WTaS₂Se₂ (space group #156), substitutional Sb impurity at the W site, 1/4 substitution by MS0 (remark: doubtful: it includes the strain energy of another functional's geometry) -> energy of substitution 4.02 eV
ScHfPd4Ga2 (space group P-6m2), W substituting for Hf, 1 in 4 by r2SCAN+SOC (remark: doubtful: it includes the strain energy of another functional's geometry) -> energy of substitution 3.37 eV
BiSn₃Pd₄Ba₂ (space group #115), substitutional Mg impurity at the Sn site (4-fold site), 1/9 substitution by r2SCAN -> energy of substitution 0.12 eV
Zn₅HgSe₃Te₃ (space group #8), substitutional Cl impurity at the Te site (site 2 of 3), 1/9 substitution by PBEsol (remark: doubtful) -> energy of substitution 0.19 eV
AuAg₃Se₂ (space group #155), substitutional Cd impurity at the Ag site, 1/12 substitution by PBEsol -> energy of substitution -0.05 eV
Co₁₂Mo₂WTi (space group #187), substitutional Pb impurity at the Mo site, 1/6 substitution by r2SCAN -> energy of substitution 2.65 eV
SnAu₃Ba₂Sb₄ (space group #21), substitutional Sr impurity at the Ba site, 1/6 substitution by r2SCAN+rVV10 (remark: doubtful: it includes the strain energy of another functional's geometry) -> energy of substitution 0.65 eV
Ga₄HgSb₄Se (space group #160), substitutional Zn impurity at the Ga site (site 4 of 4), 1/16 substitution by PET-OMAD-S+D3(BJ) (machine-learned potential) -> energy of substitution 0.45 eV
GaRh₂Hf (space group #139), substitutional Ru impurity at the Rh site, 1/16 substitution by r2SCAN -> energy of substitution 0.49 eV
RhIr₄ (space group #12), substitutional Pt impurity at the Rh site, 1/6 substitution by PBEsol -> energy of substitution 0.31 eV
SnMo₆Se₈ (space group #148), substitutional As impurity at the Sn site, 1/4 substitution by LDA (remark: doubtful: it includes the strain energy of another functional's geometry) -> energy of substitution 1.48 eV
ZnCd₄S₄Te (space group #119), substitutional As impurity at the S site (next to 4 Cd), 1/12 substitution by SevenNet-l3i5 (machine-learned potential) -> energy of substitution 1.55 eV
Au7CuIn2Sb2 (space group Fmmm), Ag substituting for Au (6-fold site), 1 in 14 by r2SCAN -> energy of substitution 0.61 eV
Al₃Cu₃Ni₂ (space group #189), substitutional In impurity at the Al site, 1/9 substitution by r2SCAN -> energy of substitution 1.26 eV
Au₃K₂CsSb₂ (space group #166), substitutional Ba impurity at the Cs site, 1/4 substitution by r2SCAN (remark: doubtful) -> energy of substitution -0.07 eV
Al₄Bi₂O₉ (space group #55), substitutional Ge impurity at the O site (site 3 of 4), 1/18 substitution by LAK (remark: doubtful: it includes the strain energy of another functional's geometry) -> energy of substitution 10.30 eV
AlCu₄Y₂Ge₃ (space group #115), substitutional Zn impurity at the Al site, 1/4 substitution by PBEsol -> energy of substitution 0.36 eV
AlCoBe₄ (space group #216), substitutional Ir impurity at the Co site, 1/8 substitution by PBEsol -> energy of substitution -1.20 eV
Au₂Mg₂Ca (space group #139), substitutional Hf impurity at the Ca site, 1/5 substitution by rSCAN (remark: doubtful: it includes the strain energy of another functional's geometry) -> energy of substitution 1.90 eV
Zn₂Si₃O₈ (space group #12), substitutional S impurity at the O site (site 1 of 4), 1/24 substitution by PBEsol -> energy of substitution 3.12 eV
rock-salt TaC, substitutional Si impurity at the C site, 1/27 substitution by PBEsol -> energy of substitution 3.66 eV
ZrTi3Ru2 (space group P4/mmm), Mg substituting for Ti (13-fold site), 1 in 12 by r2SCAN -> energy of substitution 0.81 eV
ScI₃, substitutional Y impurity at the Sc site in a sheet, 1/8 substitution by LDA (remark: doubtful: it includes the strain energy of another functional's geometry) -> energy of substitution -0.53 eV
GaPd₂SrSi (space group #129), substitutional In impurity at the Si site, 1/8 substitution by rev-vdW-DF2 (remark: doubtful: it includes the strain energy of another functional's geometry) -> energy of substitution 0.24 eV
In3Ga2As2Sb3 (space group F222), Cd substituting for In (next to 4 As), 1 in 9 by MS-B86bl (remark: doubtful: it includes the strain energy of another functional's geometry) -> energy of substitution 0.60 eV
Sc₇Y (space group #225), substitutional La impurity at the Y site, 1/4 substitution by r2SCAN+SOC -> energy of substitution 0.04 eV
A15 AuTa₃ (space group #223), substitutional Mg impurity at the Au site, 1/8 substitution by r2SCAN -> energy of substitution 0.98 eV
Pd2Ag5 (space group C2/m), Pb substituting for Ag (site 1 of 3), 1 in 20 by HSE06 (remark: doubtful: it includes the strain energy of another functional's geometry) -> energy of substitution -0.18 eV
PbY₃C (space group #221), substitutional Sb impurity at the Pb site, 1/8 substitution by LDA (remark: doubtful: it includes the strain energy of another functional's geometry) -> energy of substitution -0.34 eV
Mg₃CaBa₂ (space group #123), substitutional Sr impurity at the Ca site, 1/4 substitution by PBEsol -> energy of substitution 0.04 eV
W5Al2C3 (space group R-3m), Re substituting for W (site 3 of 3), 1 in 20 by PBEsol (remark: doubtful: the cells may differ in a second way, such as a distortion that only some of them made, so their differences needn't come from the stated change) -> energy of substitution 0.19 eV
Ba8AuN2 (space group P-1), C substituting for N, 1 in 6 by PBEsol -> energy of substitution 3.29 eV